{"compound": "CaV4O9", "space_group": "P4/n, #85", "method": "HSE06", "calculated least direct gap [eV]": 3.98}
{"compound": "A15 Zr3Hg(100) surface", "method": "r²SCAN", "surface energy [J/m2]": 1.82}